DFT results

Task: estimate the RPBE on rescaled PBEsol geometries result for the tungsten impurity atom on the (0001) facet of hexagonal ruthenium (Ru) (P6$_{3}$/mmc) (W adsorbed at a terrace hcp site, unreconstructed stepped (01-19) surface with the A step (close-packed, square microfacet), 10.5 Å mean terrace width, A/B steps alternating, 1 W every 8.1 Å along the step direction).
Answer: μ(W) 0.0 Bohr magnetons